formula  symmetry  measured  theory  energy of formation [eV/atom]
ruthenium ditelluride  #205  formation enthalpy = -179 kJ/mol (pyrite type, 298 K)  r2SCAN+rVV10  -0.4